Calculated properties

* Nb<sub>2</sub>PtSi<sub>2</sub> (Immm), same cell size and shape as Nb<sub>2</sub>NiSi<sub>2</sub>: r²SCAN electron-phonon coupling parameter 0.236, electron mean free path (EMFP) at 300 K 10.76 nm
* Mg<sub>3</sub>CdHg<sub>2</sub>Te<sub>6</sub> (C2/m): GGA-PBEsol average volume per atom 35.4 A^3/atom